PET-OMat-S (machine-learned potential) predicts that Hf5Si2N3 (R-3m) has an atomic volume of 14.3 Å^3/atom. r²SCAN gives ScTaPt4Ga2 (P-6m2) (at 6 GPa) a volumetric change of -2.843 %. r²SCAN predicts that V7Cu (I4/mmm) has a ρ of 6.662 g/cm3, a mean nearest-neighbor separation of 2.536 Å, an a-axis length of 4.179 Å, a unit-cell parameter c of 11.99 Å and a mean bond length between the Cu site and its 8 nearest neighbours of 2.588 Å. vdW-DF-C09 predicts that BaMnWO6 (P312) has a calculated electronic band gap of 1.42 eV. GGA-PBEsol predicts that matlockite-type BaFCl (P4/nmm) has a wavenumber of the lowest-lying optical phonon at the Brillouin zone centre (negative if imaginary) of 80.23 cm⁻¹, an ε∞ (isotropic average) of 3.055, a n∞ (orientational average) of 1.748 and an optical birefringence (extraordinary minus ordinary) of -0.013. When BaFCl (P4/nmm) is measured, the refractive index is 1.64 (tetragonal, single value). r²SCAN+D3(BJ) predicts that ordered NbReS2.5Te1.5 (P3m1) (-2% biaxial strain in the (0001) plane) has a perpendicular strain ε⊥ along the (0001) normal of 1.411 %. HSE predicts that Na3GaI4 (I4/mmm) (-3% uniaxial strain along [110]) has an a-axis length of 6.490 Å, a unit-cell parameter c of 13.10 Å, a ρ of 3.894 g/cm3, a mean nearest-neighbor separation of 3.236 Å, a min. Na–1NN distance of 3.221 Å and a longest Na bond length in the first coordination shell of 3.275 Å. r²SCAN gives CrV2WN4 (P3m1) (P3m1 order with 9% unlike pairs) an atomic volume of 8.9 Å^3/atom. r²SCAN predicts that KNiO6I (P312) has an atomic volume of 14.3 Å^3/atom. r²SCAN gives ordered Mg0.5Hg0.5Se (P1) an atomic volume of 27.8 Å^3/atom. r²SCAN predicts that InSc2BSb4 (P-4m2) has a formation energy from the elements of -0.03 eV/atom. r²SCAN predicts that LaTaSbO6 (P312) has an a-axis length of 5.452 Å, a unit-cell parameter c of 5.081 Å, a ρ of 6.825 g/cm3 and a mean nearest-neighbor separation of 2.069 Å. HSE gives ordered Na0.5Li0.5VSe1.5S0.5 (C2/m) (+1.5% biaxial strain in the (001) plane) an atomic volume of 17.3 Å^3/atom. LDA predicts that Re2MoSe4Te2 (P3m1) has a D(E) averaged from about 0.2 eV below to about 0.2 eV above EF of 0.555 states/eV per atom. PBEsol+DMFT predicts that V2PdAuS4 (P312) (-0.5% uniaxial strain along [0001]) has a maximum dynamically screened moment of a d shell in the paramagnetic state of 0.273 μ_B, a max. instantaneous d moment of 1.817 μ_B and a quasiparticle mass enhancement factor m*/mb of 1.274. HSE gives Pb4SnSe2Te3 (R3m) an a-axis length of 4.483 Å, a unit-cell parameter c of 54.91 Å, a ρ of 7.757 g/cm3, a mean nearest-neighbor separation of 3.137 Å, a min. Se–1NN distance of 3.076 Å and a longest Se bond length in the first coordination shell of 3.136 Å.